First-principles data

At the rev-vdW-DF2 level, BSe (space group Fm-3m) shows a polycrystalline longitudinal sound velocity of 6.278 km/s, an isotropic aggregate V_S of 3.784 km/s and an elastic Debye temperature θ_D of 528.8 K.

According to DFT-HSE06, Zr5TiGa2C2 (space group Amm2) has a calculated VBM–CBM gap of 0.00 eV.